Compound; Space group; Theory; Result
YCu3S3; P-31m; r2SCAN meta-GGA; "mean Bader charge on yttrium atoms 1.93 e; mean Bader charge on copper atoms 0.48 e; mean Bader charge on sulfur atoms -1.12 e"
Ba5Bi3O11; Amm2, no. 38; r2SCAN meta-GGA; "mean Bader charge on barium atoms 1.57 e; mean Bader charge on bismuth atoms 2.16 e; mean Bader charge on oxygen atoms -1.31 e"
C6H8CuIN2; P21/c, no. 14; r²SCAN+rVV10; "mean Bader charge on nitrogen atoms -1.29 e; mean Bader charge on hydrogen atoms 0.05 e; mean Bader charge on copper atoms 0.45 e; mean Bader charge on carbon atoms 0.36 e; mean Bader charge on iodine atoms -0.43 e"
Ir4NiSi3Y2; P-4m2, no. 115; r2SCAN meta-GGA; "mean Bader charge on yttrium atoms 1.84 e; mean Bader charge on nickel atoms 0.04 e; mean Bader charge on iridium atoms -1.79 e; mean Bader charge on silicon atoms 1.15 e"
NiO5Te2; Pnma, no. 62; r²SCAN+U; "mean Bader charge on nickel atoms 1.38 e; mean Bader charge on tellurium atoms 2.40 e; mean Bader charge on oxygen atoms -1.24 e"
plutonium(III) oxysulfide; P-3m1, no. 164; r2SCAN meta-GGA; "mean Bader charge on plutonium atoms 2.01 e; mean Bader charge on oxygen atoms -1.34 e; mean Bader charge on sulfur atoms -1.33 e"
BaMnNd2S5; I4/mcm, no. 140; r2SCAN meta-GGA; "mean Bader charge on barium atoms 1.53 e; mean Bader charge on neodymium atoms 1.95 e; mean Bader charge on manganese atoms 1.17 e; mean Bader charge on sulfur atoms -1.32 e"
ZrHI3; Ima2; r²SCAN+rVV10; "mean Bader charge on zirconium atoms 2.00 e; mean Bader charge on hydrogen atoms -0.53 e; mean Bader charge on iodine atoms -0.49 e"
BCNiTb; P4/nmm, no. 129; r2SCAN meta-GGA; "mean Bader charge on terbium atoms 1.78 e; mean Bader charge on nickel atoms -0.13 e; mean Bader charge on boron atoms 0.51 e; mean Bader charge on carbon atoms -2.16 e"
FeLi2O3; C2/m, no. 12; r²SCAN+U; "mean Bader charge on lithium atoms 0.90 e; mean Bader charge on iron atoms 1.93 e; mean Bader charge on oxygen atoms -1.24 e"
C14H14Fe2O8Se; P-1, no. 2; r²SCAN+rVV10; "mean Bader charge on iron atoms 0.81 e; mean Bader charge on hydrogen atoms 0.04 e; mean Bader charge on carbon atoms 0.53 e; mean Bader charge on oxygen atoms -1.18 e; mean Bader charge on selenium atoms -0.10 e"
C11H19N4O4P; P-1, no. 2; r²SCAN+rVV10; "mean Bader charge on carbon atoms 0.18 e; mean Bader charge on hydrogen atoms 0.20 e; mean Bader charge on phosphorus atoms 3.87 e; mean Bader charge on oxygen atoms -1.52 e; mean Bader charge on nitrogen atoms -0.86 e"